Simulation summary

According to DFT-PBEsol, AgCuB₂S₄ (space group I4̄) has a formation energy of -0.3 eV per atom.